| Formula | System | Functional | Remark | Result |
|---|---|---|---|---|
| an isolated pair of neutral S and Nb atoms | lowest electronic state found, spin-unrestricted | scalar-relativistic r2SCAN | - | number of unpaired electrons (n_α − n_β) at r = 0.2 Å 1; number of unpaired electrons (n_α − n_β) at r = 0.25 Å 3; number of unpaired electrons (n_α − n_β) at r = 0.3 Å 3; number of unpaired electrons (n_α − n_β) at r = 0.35 Å 3; number of unpaired electrons (n_α − n_β) at r = 0.4 Å 1; number of unpaired electrons (n_α − n_β) at r = 0.45 Å 1 |
| isolated neutral Ti–Br atom pair | lowest electronic state found, unrestricted calculation | scalar-relativistic r2SCAN | - | number of unpaired electrons (n_α − n_β) at r = 1.2 Å 5; number of unpaired electrons (n_α − n_β) at r = 2 Å 3; number of unpaired electrons (n_α − n_β) at r = 2.2 Å 3 |
| isolated neutral Se–Ru atom pair | lowest electronic state found, unrestricted calculation | scalar-relativistic CCSD(T) | unlike r2SCAN's | number of unpaired electrons (n_α − n_β) at r = 1.2 Å 0.00; number of unpaired electrons (n_α − n_β) at r = 1.8 Å 0.00 |
| isolated neutral Kr–La atom pair | lowest electronic state found, unrestricted calculation | scalar-relativistic LDA | unlike r2SCAN's | number of unpaired electrons (n_α − n_β) at r = 1.2 Å 1; number of unpaired electrons (n_α − n_β) at r = 1.6 Å 1; number of unpaired electrons (n_α − n_β) at r = 3 Å 1; number of unpaired electrons (n_α − n_β) at r = 3.25 Å 1; number of unpaired electrons (n_α − n_β) at r = 3.5 Å 1 |
| isolated neutral Ba–Au atom pair | lowest electronic state found, unrestricted calculation | scalar-relativistic ωB97M-V | unlike r2SCAN's | number of unpaired electrons (n_α − n_β) at r = 0.45 Å 1 |
| isolated neutral P–Zr atom pair | lowest electronic state found, unrestricted calculation | scalar-relativistic r2SCAN | - | number of unpaired electrons (n_α − n_β) at r = 0.2 Å 1; number of unpaired electrons (n_α − n_β) at r = 0.25 Å 1; number of unpaired electrons (n_α − n_β) at r = 0.3 Å 1; number of unpaired electrons (n_α − n_β) at r = 0.35 Å 1; number of unpaired electrons (n_α − n_β) at r = 0.4 Å 1; number of unpaired electrons (n_α − n_β) at r = 0.45 Å 1 |
| isolated neutral Mo–Sn atom pair | lowest electronic state found, unrestricted calculation | scalar-relativistic MP2 | less sure, as one determinant describes the pair poorly; unlike r2SCAN's | number of unpaired electrons (n_α − n_β) at r = 1.5 Å 2 |
| isolated neutral Fe–Ga atom pair | lowest electronic state found, unrestricted calculation | scalar-relativistic Hartree-Fock | unlike r2SCAN's | number of unpaired electrons (n_α − n_β) at r = 0.8 Å 3; number of unpaired electrons (n_α − n_β) at r = 0.9 Å 3; number of unpaired electrons (n_α − n_β) at r = 1.1 Å 3; number of unpaired electrons (n_α − n_β) at r = 1.3 Å 5; number of unpaired electrons (n_α − n_β) at r = 1.4 Å 5; number of unpaired electrons (n_α − n_β) at r = 1.5 Å 5 |
| isolated neutral Si–Tl atom pair | lowest electronic state found, unrestricted calculation | scalar-relativistic r2SCAN | - | number of unpaired electrons (n_α − n_β) at r = 1.2 Å 1; number of unpaired electrons (n_α − n_β) at r = 1.3 Å 1; number of unpaired electrons (n_α − n_β) at r = 1.4 Å 1; number of unpaired electrons (n_α − n_β) at r = 1.5 Å 1; number of unpaired electrons (n_α − n_β) at r = 1.6 Å 1; number of unpaired electrons (n_α − n_β) at r = 1.8 Å 1 |
| isolated neutral Li–Ar atom pair | lowest electronic state found, unrestricted calculation | scalar-relativistic r2SCAN | - | number of unpaired electrons (n_α − n_β) at r = 3.25 Å 1 |
| isolated neutral Cl–Zr atom pair | lowest electronic state found, unrestricted calculation | scalar-relativistic MP2 | less sure, as one determinant describes the pair poorly; unlike r2SCAN's | number of unpaired electrons (n_α − n_β) at r = 2 Å 1 |
| isolated neutral Ge–Ba atom pair | lowest electronic state found, unrestricted calculation | scalar-relativistic PBE0 | unlike r2SCAN's | number of unpaired electrons (n_α − n_β) at r = 0.45 Å 2 |